InAl2PSb2 (Cm, No. 8) was studied in OFR2 (remark: doubtful: it includes the strain energy of another functional's geometry), where its formation energy from the elements equals -0.3 eV/atom.
Within GGA-PBEsol, Sc3Zr2N4 (R-3m, No. 166) is found to have a formation energy from the elements of -1.8 eV/atom.
VWZr2C4 (R-3m) was studied in r²SCAN, where its formation energy from the elements equals -0.6 eV/atom.
Within GGA-PBEsol, Rb3NaAu2Bi2 (Pm) is found to have a formation energy from the elements of -0.3 eV/atom.
NaHgPS4 (I-4, No. 82) was studied in r2SCAN+rVV10, where its formation energy from the elements equals -0.6 eV/atom.
Within rev-vdW-DF2, Y3NiCd2 (P-3m1, No. 164) (remark: doubtful: it includes the strain energy of another functional's geometry) is found to have a formation energy from the elements of -0.3 eV/atom.
ZnFeCr3AlSe8 (R3m, No. 160) was studied in GGA-PBEsol (remark: not the ground state), where its formation energy from the elements equals -0.5 eV/atom.
Within RPA@r2SCAN, RuNi3Al4 (P4/mmm, No. 123) is found to have a formation energy from the elements of -0.6 eV/atom.
Within r²SCAN, UCuAs2 (P4/nmm, No. 129) is found to have a formation energy from the elements of -0.7 eV/atom.
Cd3PbS3Se (P4/mmm) was studied in HSE (remark: doubtful: it includes the strain energy of another functional's geometry), where its formation energy from the elements equals -0.5 eV/atom.
Within rMS-RPBEl, Nb3B4 (Immm, No. 71) is found to have a formation energy from the elements of -0.8 eV/atom.
Within GGA-PBEsol, Hf2MoPt (P4/mmm, No. 123) is found to have a formation energy from the elements of -0.6 eV/atom.
SrCaHf2O6 (Pmn2_1, No. 31) was studied in TM (remark: doubtful: it includes the strain energy of another functional's geometry), where its formation energy from the elements equals -3.5 eV/atom.
Within vdW-DF-C09, Ti4Ru2NiAl9 (P4mm) (remark: doubtful: it includes the strain energy of another functional's geometry) is found to have a formation energy from the elements of -0.4 eV/atom.
Within GGA-PBEsol, Co3Ga2 (P4/mmm) is found to have a formation energy from the elements of -0.2 eV/atom.
Co3Pd2Ni3 (P3m1, No. 156) was studied in r²SCAN (remark: doubtful: it includes the strain energy of another functional's geometry), where its formation energy from the elements equals 0.1 eV/atom.
Ti3SbO2 (P-3m1, No. 164) was studied in HSE, where its formation energy from the elements equals -1.6 eV/atom.
Within HSE, ZnSiBiSb (I2_12_12_1, No. 24) is found to have a formation energy from the elements of 0.1 eV/atom.
YZnIn2 (P4/nmm) was studied in PET-OMAD-S (machine-learned potential), where its formation energy from the elements equals -0.4 eV/atom.
Within SevenNet-0 (machine-learned potential), Zr6CrAs2 (P-62m, No. 189) is found to have a formation energy from the elements of -0.6 eV/atom.
Sr2InBi5 (Cmmm, No. 65) was studied in r²SCAN, where its formation energy from the elements equals -0.5 eV/atom.
HgIn4As4Se (R3m, No. 160) was studied in MACE-MPA-0+D3(BJ) (machine-learned potential), where its formation energy from the elements equals -0.2 eV/atom.
Within SevenNet-l3i5 (machine-learned potential), LaRuSi2 (Cmcm, No. 63) is found to have a formation energy from the elements of -0.8 eV/atom.
In8NAs4Sb3 (R3m, No. 160) was studied in PET-OMat-S (machine-learned potential), where its formation energy from the elements equals 0.0 eV/atom.
Ba6Zn2GaIn3 (Immm) was studied in optB88-vdW (remark: doubtful: it includes the strain energy of another functional's geometry), where its formation energy from the elements equals -0.4 eV/atom.
Nb5Ga3C (P6_3/mcm, No. 193) was studied in GGA-PBEsol, where its formation energy from the elements equals -0.5 eV/atom.
Within SCAN, Mn3Sn2O2 (R-3m, No. 166) (remark: doubtful) is found to have a formation energy from the elements of -0.8 eV/atom.
Within OFR2, Nb2SiC (P6_3/mmc, No. 194) is found to have a formation energy from the elements of -0.6 eV/atom.
Co3PtNi2 (P3m1, No. 156) was studied in r²SCAN, where its formation energy from the elements equals 0.0 eV/atom.
HfZrIr2Co2Tl2 (P-4m2, No. 115) was studied in DFT-LDA (remark: doubtful: it includes the strain energy of another functional's geometry), where its formation energy from the elements equals -0.2 eV/atom.
Within HSE, Mg2Sc2Pd3Pt9 (I4/mmm, No. 139) (remark: doubtful: it includes the strain energy of another functional's geometry) is found to have a formation energy from the elements of -0.9 eV/atom.
ZrWV2C4 (C2/m, No. 12) was studied in DFT-LDA (remark: doubtful: it includes the strain energy of another functional's geometry), where its formation energy from the elements equals -0.4 eV/atom.